Task: estimate the harmonic transition-state theory on RPBE//rev-vdW-DF2 result for HCOOH* → HCO* + OH* on CH3-precovered Ru(0001) (5.9 CH3/nm²) (slab cell with a surface area of 1.02 nm²) (remark: an adsorbed state may be short-lived).
Answer: log10 of the backward rate constant in s⁻¹ (300 °C, per site at unit coverages) 5.1

Task: estimate the harmonic transition-state theory on optB88-vdW//rev-vdW-DF2 result for the reaction Si2H6* → 2 SiH3* on Mo(110) precovered with 3.6 Br per nm² (1.12 nm² cell) (remark: the same calculation in rev-vdW-DF2 missed its lab check on clean surfaces' barriers; an adsorbed state may be short-lived; the barrier may be far too high, as the path may not begin at the reactant's lowest pose; only an estimate, as no saddle converged).
Answer: log10 of the backward rate constant in s⁻¹ (300 °C, per site at unit coverages) 5.5

Q: What does harmonic transition-state theory on r²SCAN+rVV10//rev-vdW-DF2 give for the reaction N2H4* → 2 NH2* on Ir(211) precovered with 9.1 NH per nm² (1.09 nm² cell) (remark: the same calculation in rev-vdW-DF2 missed its lab check on clean surfaces' barriers; the layer rearranges into a higher form than its reference, and a lower one may exist; the barrier may be too high, as the path starts above the reactants' lowest state; the saddle has no imaginary mode on a rigid slab; the barrier may be too low, as DFT didn't follow the whole path)?
A: The log10 of the backward rate constant in s⁻¹ (300 °C, per site at unit coverages) is -6.3.